Calculated properties

formula	case	theory	remark	(+2/+1) charge transition level above the VBM of Si<sub>0.75</sub>Ge<sub>0.25</sub> [eV]
near-interfacial silicon vacancy in a SiO<sub>2</sub>/Si<sub>0.75</sub>Ge<sub>0.25</sub> heterostructure ((001) orientation, Si<sub>0.75</sub>Ge<sub>0.25</sub> strained in plane to match silicon)	3.5 Å into the Si0.75Ge0.25 from interface 1, at a site bonded to 1 Ge + 3 Si	HISS	one site in one model; a metastable level in HSE06; the defect moves or rebonds away from this site; a nearby site is lower; a lower state of another sort isn't counted; the same calculation in HSE06 missed its lab check	0.07